Computed values

BEEF-vdW run on Al2Nb3C (space group P4_132, No. 213) finished: calculated highest occupied to lowest unoccupied eigenvalue gap = 0.000 eV
r²SCAN run on Rh9MoTa2 (space group P4/mmm, No. 123), neutral missing molybdenum atom, 48-atom cell, from the pure elements finished: formation energy = 2.16 eV